rev-vdW-DF2//r2SCAN+rVV10 predicts that the reaction O-AlMe(OiPr)* + NH2 → O-Al(OiPr)(CH2)* + NH3 (hydrogen abstraction by a radical; following O-H* + AlMe2(OiPr) → O-AlMe(OiPr)* + CH4; the grafted Al is bonded to one O and one OH of the surface) on (101)-oriented alpha-cristobalite SiO2 with a silanol number of 4.9 OH/nm2 (all single silanols) (1.63 nm² cell) (remark: not checked against measurements; a higher saddle may lie on the way; a lower path may exist; depends by tenths of an eV on whether the radical is hydrogen-bonded; depends on whether the radical takes a hydrogen bond) has a forward barrier from the adsorbed state of 0.76 eV.